DFT-HSE06 predicts that an O vacancy–N complex near the amorphous Al2O3/bixbyite In2O3(001) interface (distance from interface 1 into the amorphous Al2O3: 5.2 Å) (remark: one site in one model; includes a wider rearrangement of the stack; this method missed its lab check) has an EV-referenced ε(+3/+2) of bixbyite In2O3 of 2.24 eV, an EV-referenced ε(+2/0) of bixbyite In2O3 of 2.52 eV and an EV-referenced ε(+2/-1) of bixbyite In2O3 of 2.49 eV.